{"formula": "CdZn3S3Se", "sg": "Cm", "xc": "DFT-PBEsol", "formation enthalpy [eV per atom]": -0.73}
{"formula": "Fe2PdNi6", "case": "(001) thin film, thickness: approx. 7 Å, indexing: ordered cell, substitution: Mn for outermost Ni", "xc": "DFT-r2SCAN", "E_vac − EF [eV]": 3.83}
{"formula": "Sn5GeSi6N16", "sg": "P1", "xc": "DFT-HSE06", "formation enthalpy [eV per atom]": -0.40}
{"formula": "HfSnSe4", "sg": "P21/m", "case": "2D sheet, number of layers: 1", "xc": "r2SCAN+D3(BJ)", "calculated minimum direct energy gap [eV]": 1.441}